First-principles data

1. fluorinated α-Al2O3 (0001) surface with an F coverage of 15.3 nm⁻², ligand transfer F* + Al(CH3)3 → CH3* + AlF(CH3)2, which hands CH3 to a top Al atom (originally bonded to 3 O and 3 F; already with 1 CH3 in place of as many F), 1.37 nm² supercell: r2SCAN+rVV10 (remark: not checked against measurements; a surface atom is also pulled from its site; other bonds change too) reaction energy before product desorption, relative to the separated reactants 0.28 eV
2. MoO(OH)Br2* + H* → MoOBr2* + H2O* on Mo/Si-terminated tetragonal MoSi2(110): r2SCAN+rVV10//rev-vdW-DF2 (remark: this method puts whole depositions too far uphill) energy of reaction with all species adsorbed separately 0.32 eV
3. reaction CCHCHCHCHC* → 2 CHCHC* on Si/Ti-terminated C54-TiSi2(131) (axes a < b < c): r2SCAN+rVV10//rev-vdW-DF2 (remark: not checked against measurements) energy of reaction with all species adsorbed separately -0.32 eV
4. CH3OH* decomposition to CH2OH* + H* over Mo(110) in the presence of coadsorbed ethylcyclopentadienyl (EtCp) at 2.3 nm⁻², supercell area of 1.75 nm²: rev-vdW-DF2 (remark: not checked against measurements) energy of reaction with all species adsorbed separately -0.59 eV
5. hydroxylated α-cristobalite SiO2(101) with 4.9 single silanols per nm², reaction O-Sb(NMe2)2* + H2O → O-Sb(NMe2)(OH)* + HNMe2 (co-reactant's ligand exchange; following O-H* + Sb(NMe2)3 → O-Sb(NMe2)2* + HNMe2; the grafted Sb is bonded to one O of the surface), 1.63 nm² supercell: RPBE//r2SCAN+rVV10 (remark: not checked against measurements; other bonds change too) reaction energy with both reactants and products at infinite separation -0.67 eV, reaction energy ΔE, separated reactants → adsorbed products (before desorption) -0.04 eV, desorption energy of the gaseous product -0.63 eV
6. H/Ge(111) at a coverage of one H on every top-layer Ge atom, etch step (*Ge)GeCl3 → *GeCl + GeCl2(g) (GeCl2 leaving), cell area 1.25 nm²: HSE06-D3(BJ)//r2SCAN+rVV10 with a ωB97M-V cluster correction (remark: not checked against measurements) reaction energy with the products still on the surface, before desorption 0.54 eV
7. the reaction AlH(CH3)2* → Al(CH3)2* + H* on Al/Rh-terminated RhAl(110) precovered with 15.8 Rh per nm², 1.01 nm² cell: r2SCAN+rVV10//rev-vdW-DF2 (remark: this method puts whole depositions too far uphill; a bond is so stretched that an adsorbate may be little more than its pieces; a pose with a barely broken bond is lower; an adsorbed state may be short-lived; it may split as it lands) energy of reaction with all species adsorbed separately 0.14 eV
8. decomposition of CH3OH* into CH3O* and H* over Ru(0001) with MeCp preadsorbed at 1.9 × 10¹⁴ cm⁻², supercell area of 1.59 nm²: RPBE//rev-vdW-DF2 (remark: not checked against measurements) energy of reaction with all species adsorbed separately -0.48 eV
9. amorphous Si40O70 cell representing SiOₓ at x = 1.75, reaction Si-Si + NH3 → Si-NH2 + H-Si of one molecule with one Si-Si bond, one 2.3 Å Si–Si bond chosen for a low-energy product, attacked Si bonded to 3 O and 1 Si, leaving Si bonded to 3 O and 1 Si at 110°, 110° and 111° to the bond: r2SCAN+rVV10 (remark: this method missed its lab check on reaction energies; the glass is a bond-switching model) net reaction energy E_rxn (reference: molecule in vacuum and empty glass matrix, negative values favorable) -0.93 eV
10. β-ZrF4(100), ligand transfer F* + HCOOH → HCOO* + HF, which hands HCOO to a top Zr atom (originally bonded to 6 F), 1.54 nm² cell: r2SCAN+rVV10 (remark: not checked against measurements; the product has a lower form) energy of the separated products relative to the separated reactants 0.56 eV, product desorption energy 0.89 eV
11. elementary step CH3NH2* + * → CH3* + NH2* on Pt(111): optB88-vdW//rev-vdW-DF2 (remark: not checked against measurements) energy of reaction with all species adsorbed separately 0.43 eV
12. GeSe in non-crystalline form, reaction Ge-Ge + H2S → Ge-SH + H-Ge of one molecule with one Ge-Ge bond, representative site, bond length 2.72 Å, first shell of attacked Ge: 2 Se + 1 Ge, first shell of leaving Ge: 2 Se + 2 Ge at 114°, 115°, 127° to the bond: r2SCAN+rVV10 (remark: this method missed its lab check on reaction energies; a learned potential made the glass; other bonds change too; includes a lasting rearrangement of the glass) net reaction energy E_rxn (reference: molecule in vacuum and empty glass matrix, negative values favorable) 0.57 eV
13. reaction SiH2Cl2* → SiHCl2* + H* on Si-terminated IrSi(011) (axes b < a < c) precovered with 2.5 CH2CHCH2 per nm², supercell area of 1.57 nm²: optB88-vdW//rev-vdW-DF2 (remark: not checked against measurements) energy of reaction with all species adsorbed separately -1.24 eV
14. Al(N(CH3)2)3I* → Al(N(CH3)2)3* + I* on the Al-terminated D0₂₃ ZrAl3(110) surface: r2SCAN+rVV10//rev-vdW-DF2 (remark: this method puts whole depositions too far uphill) energy of reaction with all species adsorbed separately -0.71 eV
15. AlH(CH3)2(ads) → Al(CH3)2(ads) + H(ads) on Al3Ta(110) (Al termination, Al precoverage 17.2 nm⁻²), supercell area of 1.4 nm²: rev-vdW-DF2 (remark: this method puts whole depositions too far uphill) energy of reaction with all species adsorbed separately 0.04 eV
16. reaction CH3CH2OH* → CH2CH2OH* + H* on Rh(111) precovered with 1.3 hfac per nm², 1.57 nm² cell, hfac: hexafluoroacetylacetonate: optB88-vdW//rev-vdW-DF2 (remark: not checked against measurements) energy of reaction with all species adsorbed separately 0.16 eV